Computed values

Formula, System, Method, Remark, Result
amorphous Si3N4 with 4.3 NH2 and 4.3 NH per nm², "reaction [C2H3O2]* + Hf(NEtMe)4 → NEtMe* + [C2H3O2]Hf(NEtMe)3 (Hf(NEtMe)4 = tetrakis(ethylmethylamido)hafnium) at a full inhibitor layer of acetic acid (bound by AcOH + NH2* → C2H3O2* + NH3; 4.3 per nm²), 1.16 nm² cell", optB88-vdW//r2SCAN+rVV10, "not checked against measurements; from a constrained structure, not a true saddle; its edge-sharing tetrahedra may be unusually reactive; one patch of a glass that a learned potential made; the slab has a lower form", transition-state energy relative to the separated reactants 1.40 eV
pristine Ru(0001), "reaction Hf(NEtMe)4 → C12H31HfN4* + H* (by C-H scission; Hf(NEtMe)4 = tetrakis(ethylmethylamido)hafnium) at a full inhibitor layer of (dimethylamino)trimethylsilane (bound by SiMe3(NMe2) → SiC5H14N* + ½ H2; 1.9 per nm²), less one molecule per cell,, slab cell with a surface area of 1.57 nm²", optB88-vdW//r2SCAN+rVV10, "not checked against measurements; an unconfirmed saddle; the inhibitors move aside, over an unknown barrier", "transition-state energy relative to the separated reactants -1.82 eV; reaction barrier from the adsorbed state 0.51 eV; shift of the transition-state energy by the inhibitor, inhibited less uninhibited surface, each at its best site 0.80 eV"
amorphous SiO2 surface with an OH density of 4.1 nm⁻², "reaction [C2H3O2]* + Ru(chd)(CO)3 → [C2H3O2]Ru(chd)(CO)2* + CO (Ru(chd)(CO)3 = tricarbonyl(1,3-cyclohexadiene)ruthenium) at a full inhibitor layer of acetic acid (bound by AcOH + OH* → C2H3O2* + H2O; 3.4 per nm²), less one molecule per cell,, slab cell with a surface area of 1.45 nm²", optB88-vdW//r2SCAN+rVV10, "not checked against measurements; from a constrained structure, not a true saddle; one patch of a glass that a learned potential made; the slab has a lower form", transition-state energy relative to the separated reactants 0.87 eV; reaction barrier from the adsorbed state 1.73 eV
amorphous Al2O3 surface with an OH density of 7.2 nm⁻², "reaction [C8H17S]* + MoCl5 → Cl* + [C8H17S]MoCl4 at a full inhibitor layer of 1-octanethiol (bound by OctSH + OH* → C8H17S* + H2O; 4.5 per nm²), less one molecule per cell,, slab cell with a surface area of 1.11 nm²", HSE06-D3(BJ)//r2SCAN+rVV10, "not checked against measurements; from a constrained structure, not a true saddle; one patch of a glass that a learned potential made; the slab has a lower form; the true top may be higher", transition-state energy relative to the separated reactants -1.00 eV; reaction barrier from the adsorbed state 0.63 eV